Computed values

At the ωB97M-V//r2SCAN+rVV10 level, the reaction Hf* + F* + Zn(C2H5)2(g) → Hf(C2H5)* + ZnF(C2H5)(g) at a top Hf atom (originally bonded to 6 F; already out on the surface, 6.3 Å from its lattice site) on fluorinated (-111)-oriented slab of monoclinic HfO2 with 18.3 × 10¹⁴ fluorine atoms per cm² (on a reconstructed surface, cell area 1.31 nm²) (remark: not checked against measurements; the surface has many rebuilt forms, and lower ones may exist; the surface is metastable, as it has a lower form) shows a reaction energy of the ligand's uptake of 1.06 eV.

At the rev-vdW-DF2//r2SCAN+rVV10 level, the reaction AlCl2* + F* + HCl(g) → AlCl3* + HF(g) at a top Al atom (originally bonded to 6 F) on α-AlF3(01-12) at the hexacoordinated surface site (lateral cell area of 1.92 nm²) (remark: not checked against measurements; a state may be metastable) shows a reaction energy of the ligand's uptake of 1.16 eV.